Computed values

rev-vdW-DF2 run on scission of surface-bound Rh(CH2CHCH2)(CO)2 into surface-bound Rh(CH2CHCH2)(CO) and CO on the Al/Rh termination of RhAl(110) finished: Rh–C distance in the transition state, breaking bond = 2.88 Å, rigid-slab imaginary frequency at the first-order saddle point, given as a positive number = 53 cm⁻¹, q_ads(TS), net Bader charge = -0.69 e, ZPE correction to the forward barrier = -0.01 eV
rev-vdW-DF2 run on the reaction Rh(CH2CHCHCH)(Cp)* → Rh(Cp)* + CH2CHCHCH* on Rh(111) finished: Rh–C distance in the transition state, breaking bond = 2.63 Å, rigid-slab imaginary frequency at the first-order saddle point, given as a positive number = 87 cm⁻¹, q_ads(TS), net Bader charge = -0.02 e, ZPE correction to the forward barrier = -0.04 eV